First-principles data

Ba2CN2Br2 [C2/m] (-1.5% biaxial strain in the (001) plane) was studied in r²SCAN (remark: without LO-TO splitting), where its highest optical phonon frequency at Γ equals 2006 cm⁻¹.

Mo$_{2}$H [C2/m, no. 12] was studied in HSEsol, where its density of states within about 0.2 eV of the Fermi energy equals 0.502 states/eV per atom and its mean Fermi velocity ⟨v$_{F}$⟩ equals 6.577 10⁵ m/s.

Within N12, Zn$_{2}$TiGeO$_{6}$ [R3, no. 146] is found to have a formation energy of -1.96 eV atom⁻¹.

Within r²SCAN, Nb2Ta2CN2 [Imm2] is found to have an electrical resistivity at 300 K of 46.4 μΩ·cm.

Cs2Rb2NaAg3S4 [Fmm2] was studied in PBEsol, where its calculated energy band gap equals 1.02 eV.

ZrNb2C2 [R-3m] was studied in PBEsol, where its (ρλ)_ab equals 22.11 10⁻¹⁶ Ω m², its ρλ product along [001] equals 26.54 10⁻¹⁶ Ω m², its ν$_{VRH}$ equals 0.265, its longitudinal wave velocity of the polycrystalline aggregate equals 7.350 km/s, its aggregate shear-wave velocity V$_{S}$ equals 4.158 km/s and its elastic Debye temperature θ$_{D}$ equals 579.9 K.

MgO [I4/m] was studied in AFQMC, where its energy of cohesion equals 4.977 eV atom⁻¹. As measured, MgO (Fm-3m) has a cohesive energy of 1013 kJ/mol (sum over several changes of state).

BaIrRhP$_{2}$ [I-4m2, no. 119] was studied in HSE06, where its average volume per atom equals 19.6 Å^3/atom.